Computed values

Pt6Ga2B (Fm-3m); r²SCAN; lightness (L*): 83; redness (a*): 0.00; color parameter b*: 9; chroma (C*ab): 9
VPtAl2 (P4/mmm); r²SCAN; lightness (L*): 71; redness (a*): 1; color parameter b*: 0.00; chroma (C*ab): 1
ZrMnSn (P63/mmc); r²SCAN; lightness (L*): 74; redness (a*): 1; color parameter b*: 0.00; chroma (C*ab): 1
Mg5Rh2Au (Pbam); r²SCAN; lightness (L*): 78; redness (a*): 0.00; color parameter b*: 0.00; chroma (C*ab): 1